{"compound": "Ti_S in free-standing monolayer 1T-SnS₂", "method": "HSE06 hybrid DFT", "remark": "the same atoms are lower as another defect; such values missed their lab check", "transition level above valence band (+1/0) [eV]": 1.86, "transition level below conduction band (+1/0) [eV]": 0.67, "transition level relative to the vacuum level (+1/0) [eV]": -5.59, "transition level above valence band (0/-1) [eV]": 2.16, "transition level below conduction band (0/-1) [eV]": 0.36, "transition level relative to the vacuum level (0/-1) [eV]": -5.28}
{"compound": "monoclinic ZrO₂", "system": "Zr vacancy defect (VZr), M_tot = 0 μ_B at q = -2, M_tot = 1 μ_B at q = -3, metastable state at q = -2", "method": "DD-r2SCAN", "remark": "one charge is never the lowest (negative U)", "transition level above valence band (-2/-3) [eV]": 1.99, "transition level below conduction band (-2/-3) [eV]": 4.02}
{"compound": "freestanding 1T-PtSe₂ monolayer with one Au adatom", "method": "r2SCAN+rVV10 + spin-orbit coupling", "remark": "such values missed their lab check", "transition level above valence band (+1/0) [eV]": 0.22, "transition level below conduction band (+1/0) [eV]": 1.17, "transition level relative to the vacuum level (+1/0) [eV]": -5.53}
{"compound": "ordered PbZr₀.₅Ti₀.₅O₃", "space_group": "R3m", "system": "N substituting for O (NO), at the 9b position, nearest neighbors 1 Zr, 1 Ti and 1 Pb, mean distance 2.19 Å", "method": "r2SCAN with HSE06 band edges", "remark": "an unsure finite-size correction; the host's gap is unsure; this method missed its lab check", "transition level above valence band (+5/+4) [eV]": 1.03, "transition level below conduction band (+5/+4) [eV]": 2.84}
{"compound": "cubic Sc₂O₃", "space_group": "Ia-3", "system": "B substituting for O (BO)", "method": "HSE06 hybrid DFT", "remark": "a charge may not be stable; the host's gap may be too narrow", "transition level above valence band (+4/+3) [eV]": 3.10, "transition level below conduction band (+4/+3) [eV]": 2.61}
{"compound": "ordered Hf₀.₅Zr₀.₅O₂", "space_group": "Cmmm", "system": "Co substituting for Zr (CoZr)", "method": "HSE06 hybrid DFT", "remark": "not converged with the cell's size; less sure for a partly filled d or f shell; the host's gap may be too narrow; this method missed its lab check", "transition level above valence band (+3/0) [eV]": 0.60, "transition level below conduction band (+3/0) [eV]": 4.71}
{"compound": "additional cobalt atom in the amorphous HfSiO₄ matrix", "system": "lowest-energy site per supercell, averaged over supercells", "method": "r2SCAN meta-GGA", "remark": "not checked against measurements; a learned potential made the glass", "transition level above valence band (+3/+2) [eV]": 0.25, "transition level above valence band (+2/+1) [eV]": 2.57, "transition level above valence band (+1/-1) [eV]": 3.68}
{"compound": "α-quartz SiO₂", "space_group": "P3₂21", "system": "Cr substituting for Si (CrSi), total magnetic moment 1 μB for q = +1 and 2 μB for q = 0", "method": "r2SCAN meta-GGA", "remark": "this method missed its lab check", "transition level above valence band (+1/0) [eV]": 1.24, "transition level below conduction band (+1/0) [eV]": 5.37}
{"compound": "extra Ga atom in OSG (SiCOH) with a methyl group on every Si", "system": "lowest-energy site per supercell, averaged over supercells", "method": "r2SCAN+rVV10 on r2SCAN geometries", "remark": "not checked against measurements; the glass is a bond-switching model", "transition level above valence band (+1/0) [eV]": 3.90}
{"compound": "Cu_i in a-SiBCN:H (8% H)", "system": "lowest-energy site per supercell, averaged over supercells", "method": "PBEsol on r2SCAN geometries", "remark": "not checked against measurements; the glass is a bond-switching model; the guest binds to a flaw of the glass in some cells; an electronic state is unsure; this method may prefer other sites", "transition level above valence band (+2/+1) [eV]": 0.02}
{"compound": "sinoite (Si₂ON₂)", "system": "Cd substituting for Si (CdSi)", "method": "DD-RSH-CAM", "remark": "the host's gap may be too wide", "transition level above valence band (-2/-4) [eV]": 7.22, "transition level below conduction band (-2/-4) [eV]": 0.89}
{"compound": "Bi on W's site in free-standing monolayer 2H-WS2", "method": "dielectric-dependent range-separated hybrid r2SCAN", "remark": "such values missed their lab check", "transition level above valence band (-1/-2) [eV]": 2.77, "transition level below conduction band (-1/-2) [eV]": 0.16, "transition level relative to the vacuum level (-1/-2) [eV]": -3.66}
{"compound": "m-HfO₂", "system": "Pd substituting for Hf (PdHf), lowest-energy configuration for each charge state", "method": "r2SCAN meta-GGA", "remark": "not checked against measurements", "transition level above valence band (0/-1) [eV]": 1.79, "pressure coefficient of the transition level's height above the valence band (0/-1) [meV/GPa]": 30, "pressure coefficient of the transition level's depth below the conduction band (0/-1) [meV/GPa]": -25}
{"compound": "hexagonal CdSe", "system": "Fe substituting for Cd (FeCd)", "method": "r2SCAN+rVV10 with HSE06 band edges", "remark": "spin-orbit coupling matters here, and is left out; less sure for a partly filled d or f shell; this method missed its lab check", "transition level above valence band (+1/0) [eV]": 0.83, "transition level below conduction band (+1/0) [eV]": 0.76, "measured": "CdSe (P63mc): defect level above the valence band = 0.64 eV (for Fe, single donor (0/+)), defect level above the valence band = 0.64 eV (for Fe, donor (0/+), substitutional on cation site)"}
{"compound": "InSb-I", "system": "interstitial P atom (Pᵢ)", "method": "DD-RSH-CAM + a hydrogenic model with r2SCAN's band mass", "remark": "an unsure finite-size correction; a lower state may be missing; spin-orbit coupling matters here, and is left out; this method missed its lab check", "transition level above valence band (+1/0) [eV]": 0.44, "transition level below conduction band (+1/0) [eV]": 0.00}
{"compound": "alpha-Al₂O₃", "system": "Ru substituting for Al (RuAl), total magnetic moment 3 μB for q = +2 and 2 μB for q = +1", "method": "HISS", "remark": "this method missed its lab check", "transition level above valence band (+2/+1) [eV]": 1.67, "transition level below conduction band (+2/+1) [eV]": 7.77}
{"compound": "phosphorus ad-atom on a single freestanding sheet of 2H-phase MoS₂", "method": "rev-vdW-DF2", "remark": "the same atoms are lower as another defect; such values missed their lab check", "transition level above valence band (+1/0) [eV]": 0.22, "transition level below conduction band (+1/0) [eV]": 1.51, "transition level relative to the vacuum level (+1/0) [eV]": -5.94, "transition level above valence band (0/-1) [eV]": 1.47, "transition level below conduction band (0/-1) [eV]": 0.26, "transition level relative to the vacuum level (0/-1) [eV]": -4.69}
{"compound": "β-Ga₂O₃", "space_group": "C2/m", "system": "N–vacancy complex (NO–VO), lowest-energy configuration for each charge state", "method": "DD-r2SCAN", "remark": "its two charges lie on unlike sites or axes; not checked against measurements", "transition level above valence band (+2/+1) [eV]": 2.28, "pressure coefficient of the transition level's height above the valence band (+2/+1) [meV/GPa]": 2, "pressure coefficient of the transition level's depth below the conduction band (+2/+1) [meV/GPa]": 43}
{"compound": "zinc-blende InP", "system": "Pt substituting for In (PtIn)", "method": "HSE06 hybrid DFT", "remark": "spin-orbit coupling matters here, and is left out; less sure for a partly filled d or f shell", "transition level above valence band (+1/0) [eV]": 0.38, "transition level below conduction band (+1/0) [eV]": 1.04, "transition level above valence band (0/-1) [eV]": 0.79, "transition level below conduction band (0/-1) [eV]": 0.62}
{"compound": "3C-SiC", "system": "Fe substituting for Si (FeSi)", "method": "r2SCAN with HSE06 band edges", "remark": "less sure for a partly filled d or f shell; this method missed its lab check", "transition level above valence band (+2/+1) [eV]": 0.42, "transition level below conduction band (+2/+1) [eV]": 1.81, "transition level above valence band (+1/0) [eV]": 1.01, "transition level below conduction band (+1/0) [eV]": 1.22, "transition level above valence band (0/-1) [eV]": 1.54, "transition level below conduction band (0/-1) [eV]": 0.69}
{"compound": "paratellurite (TeO₂)", "system": "Na substituting for Te (NaTe)", "method": "DD-RSH-CAM", "remark": "the host's gap may be too wide", "transition level above valence band (+1/-1) [eV]": 1.55, "transition level below conduction band (+1/-1) [eV]": 3.38, "transition level above valence band (-1/-3) [eV]": 1.86, "transition level below conduction band (-1/-3) [eV]": 3.07}
{"compound": "rock-salt MgO", "system": "vacancy–vacancy complex (VMg–VMg), lowest-energy configuration for each charge state", "method": "HSE06 hybrid DFT", "remark": "the pair may not be bound; not checked against measurements", "transition level above valence band (-2/-3) [eV]": 2.03}
{"compound": "substrate-free 1L 2H-MoTe₂ containing an intralayer Cr interstitial", "method": "dielectric-dependent range-separated hybrid r2SCAN", "remark": "such values missed their lab check", "transition level above valence band (+2/+1) [eV]": -0.04, "transition level below conduction band (+2/+1) [eV]": 1.94, "transition level relative to the vacuum level (+2/+1) [eV]": -5.44, "transition level above valence band (+1/0) [eV]": 0.68, "transition level below conduction band (+1/0) [eV]": 1.23, "transition level relative to the vacuum level (+1/0) [eV]": -4.72}
{"compound": "OH occupying one S site in an unsupported 1T-phase HfS₂ monolayer", "method": "r2SCAN+rVV10", "remark": "depends on the cell's size; such values missed their lab check", "transition level above valence band (0/-1) [eV]": 1.76, "transition level below conduction band (0/-1) [eV]": -0.13, "transition level relative to the vacuum level (0/-1) [eV]": -4.95}